orthorhombic AuSn4 [#68], +2.4% strain applied along the [001] axis | LDA (remark: doubtful) | energy relative to the unstrained structure 3.368 meV/atom